Computed values

Crystal; Case; Functional; Remark; E_m (hop into adjacent Ni vacancy) [eV]
Re-for-Ni substitution in amorphous Ni55W45; mean over sites; PBEsol on r2SCAN geometries; "not checked against measurements; a learned potential made the glass; only 1 site gave a value; sites were chosen for an easy hop of the host's atom"; 0.36
Au-for-Ni substitution in amorphous Ni55W45; mean over sites; PBEsol on r2SCAN geometries; "not checked against measurements; a learned potential made the glass; some hops end in hardly any well; only 1 site gave a value; sites were chosen for an easy hop of the host's atom"; 1.88